* BiSbSTe2 (space group R3m): LDA (remark: doubtful: the gap is so narrow that the bands may be inverted) hole effective mass m_h* harmonically averaged over directions 0.073 m_0
* CdZnSe2 (space group P6_3mc, hexagonal), +3% biaxial strain parallel to (0001), zero out-of-plane strain: vdW-DF-C09 hole effective mass m_h* harmonically averaged over directions 0.196 m_0
* LiAgTaNbO6 (space group R3, rhombohedral): PBEsol (remark: doubtful) hole effective mass m_h* harmonically averaged over directions 1.946 m_0
* Sc2ZnSiO6 (space group P2_1/c, monoclinic): PBEsol (remark: doubtful) hole effective mass m_h* harmonically averaged over directions 3.013 m_0
* YAlN2 (space group R-3m, rhombohedral): PBE hole effective mass m_h* harmonically averaged over directions 0.444 m_0, Voigt–Reuss–Hill shear modulus 87.60 GPa, aggregate Young's modulus Y (VRH) 227.1 GPa, stiffness matrix element C11 328.4 GPa, stiffness matrix element C12 133.2 GPa
* Ge3Si3N8 (space group Imm2, orthorhombic), [100] axis strained by +2.25%, remaining dimensions unchanged: PBE (remark: doubtful) hole effective mass m_h* harmonically averaged over directions 0.774 m_0, elastic strain energy 7.893 meV/atom
* GeSc2Se2Te2 (space group I-4m2, tetragonal): PBE hole effective mass m_h* harmonically averaged over directions 0.262 m_0
* Ga4Al2P3As3 (space group P3m1, trigonal), +1% axial strain in the [11-20] direction: PBEsol hole effective mass m_h* harmonically averaged over directions 0.220 m_0, elastic strain energy 0.748 meV/atom, stress along the uniaxial loading direction (positive for tension) 1.188 GPa